Simulation summary

Compound  System  Theory  Remark  Closest bonding distance of adsorbate S to surface Mo [Å]
H₂S/β-Mo₂N(001) (clean surface)  coverage 0.69 per nm², intact  RPBE  the surface is metastable, as it has a lower form; at best metastable, as a reacted form is lower in r2SCAN+rVV10; a bond of the surface opens  2.53
PhSH adsorbed on bare Mo(110)  coverage 0.89 per nm², intact  rev-vdW-DF2  at best metastable, as a reacted form is lower in r2SCAN+rVV10  2.44